DFT-HSE06 predicts that Cs$_{2}$(NH$_{2}$)I in Pnna, orthorhombic has a net moment of 0.00 μB per atom. DFT-HSE06 gives KCuHfS$_{3}$ in Cmcm, orthorhombic a net moment of 0.00 μB per atom. DFT-r2SCAN gives Zr$_{15}$Ni$_{16}$Sn$_{16}$Sb in I-43m, cubic (remark: the magnetic order is undecided) a net moment of 0.02 μB per atom. r2SCAN+rVV10 gives PtSbSe$_{2}$S$_{2}$ in P3m1, trigonal a net moment of 0.00 μB per atom. DFT-r2SCAN predicts that LiY$_{4}$AlSi$_{2}$ in C2/m, monoclinic has a net moment of 0.00 μB per atom. DFT-r2SCAN predicts that Sc$_{3}$Hf$_{2}$TiC$_{4}$ in P-3m1, trigonal has a net moment of 0.00 μB per atom. DFT-r2SCAN gives Ba2Ca(BO3)2 in C2/m a net moment of 0.00 μB per atom. r2SCAN+D4 gives Cu$_{3}$OCl in Cmme, orthorhombic a net moment of 0.00 μB per atom. DFT-HSE06 gives AgBi5Ta4O18 in Pmc21 a net moment of 0.00 μB per atom. r2SCAN+U+rVV10 gives CaPbBi2Mn4Al2O16 in Pm (remark: the magnetic order is undecided) a net moment of 0.46 μB per atom. r2SCANh predicts that Li11CuZr4Nb4Te8O48 in P1 has a net moment of 0.00 μB per atom. DFT-r2SCAN gives Ga$_{2}$Th$_{2}$O$_{7}$ in Fd-3m, cubic a net moment of 0.00 μB per atom. DFT-r2SCAN predicts that CsCo$_{3}$PtO$_{8}$ in P6$_{3}$/mmc, hexagonal has a net moment of 0.00 μB per atom. DFT-r2SCAN gives Mg$_{3}$In$_{28}$CrN$_{32}$ in P1, triclinic a net moment of 0.00 μB per atom. DFT-r2SCAN gives YBiV$_{2}$O$_{8}$ in I-4m2, tetragonal a net moment of 0.00 μB per atom. DFT-r2SCAN predicts that Sc$_{2}$WAl$_{3}$ in R-3m, rhombohedral (remark: the magnetic order is undecided) has a net moment of 0.00 μB per atom.